USbS (space group I4/mmm) by MACE-MPA-0 (machine-learned potential) -> G_Hill 46.01 GPa, VRH Young's modulus 112.5 GPa, C11 131.4 GPa, C12 75.20 GPa, C13 21.67 GPa, C33 119.0 GPa
Ta3Nb4Rh6 (space group R-3m, no. 166) by PET-OMat-S (machine-learned potential) -> G_Hill 88.43 GPa, VRH Young's modulus 233.9 GPa, C11 357.8 GPa, C12 143.1 GPa, C13 154.4 GPa, C33 359.1 GPa
RuCo2NiGe4 (space group Pm) by MACE-MPA-0 (machine-learned potential) -> G_Hill 62.74 GPa, VRH Young's modulus 163.9 GPa, ν_VRH 0.306, longitudinal sound velocity vl (polycrystalline) 5.152 km/s, vt (polycrystal) 2.724 km/s, elastic Debye temperature θD 376.6 K
Sc4Bi2PSe (space group P4/mmm, no. 123) by PET-OMat-S (machine-learned potential) -> G_Hill 38.31 GPa, VRH Young's modulus 97.10 GPa, C11 160.6 GPa, C12 24.06 GPa, C13 23.62 GPa, C33 162.7 GPa
BeMg3S4 (space group I-42m, no. 121), at the lattice parameters of BeCd3S4 by PET-OMAD-S (machine-learned potential) -> G_Hill 24.44 GPa, VRH Young's modulus 62.88 GPa, C11 71.21 GPa, C12 37.86 GPa, C13 38.51 GPa, C33 69.55 GPa
Nb3Co2Mo2 (space group R-3m, no. 166) by PET-OMat-S (machine-learned potential) -> G_Hill 56.89 GPa, VRH Young's modulus 153.9 GPa, C11 243.1 GPa, C12 128.4 GPa, C13 134.4 GPa, C33 290.1 GPa
Pd2Al (space group P63/mmc) by EAM (force field) -> G_Hill 13.75 GPa, VRH Young's modulus 39.63 GPa, C11 150.6 GPa, C12 107.8 GPa, C13 68.07 GPa, C33 227.4 GPa
Na2ZrSeO6 (space group R-3, no. 148) by PBEsol (remark: doubtful) -> G_Hill 80.00 GPa, C44 68.48 GPa, ν_VRH 0.273, longitudinal sound velocity vl (polycrystalline) 7.403 km/s, vt (polycrystal) 4.140 km/s, elastic Debye temperature θD 615.0 K
Cs3K2AuP2 (space group R-3m) by PET-OMat-S (machine-learned potential) -> G_Hill 7.41 GPa, VRH Young's modulus 19.44 GPa, C11 27.99 GPa, C12 13.25 GPa, C13 8.00 GPa, C33 40.45 GPa
Ba2IrHgN (space group P4/mmm, no. 123) by MACE-MPA-0 (machine-learned potential) -> G_Hill 19.36 GPa, VRH Young's modulus 50.17 GPa, C11 58.41 GPa, C12 16.11 GPa, C13 22.10 GPa, C33 174.9 GPa
Pb4GeS2Se3 (space group R-3m, no. 166) by PBEsol -> G_Hill 33.95 GPa, VRH Young's modulus 85.24 GPa, C11 100.0 GPa, C12 27.73 GPa, C13 44.94 GPa, C33 87.41 GPa
HfTiLiCuSn4 (space group Pmm2, no. 25) by PET-OMat-S (machine-learned potential) -> G_Hill 41.27 GPa, VRH Young's modulus 105.8 GPa, ν_VRH 0.281, longitudinal sound velocity vl (polycrystalline) 4.092 km/s, vt (polycrystal) 2.258 km/s, elastic Debye temperature θD 276.9 K